r2SCAN run on alpha-quartz SiO2 (space group P3221), N on O's site next to interstitial H, net spin 1 μB at charge -1 and 0 μB at charge -2, in a metastable form at charge -2 (remark: one charge is never the lowest (negative U); the pair isn't bound at some charges; one vibration describes it poorly; from an extrapolated curve; such values missed their lab check) finished: HR factor, q = -2, starting at the q = -1 geometry = 53